| compound | space group | case | functional | remark | shortest Ni–Ni distance [Å] | d_min(Ni–Si) [Å] | shortest Si–Si distance [Å] |
|---|---|---|---|---|---|---|---|
| NiSi2 | No. 225 | randomly located silicon vacancy defects (V_Si), 18% of Si sites, equivalent to 12.1 per 100 total lattice sites | PBEsol | not fully relaxed | 2.49 | 2.20 | 2.42 |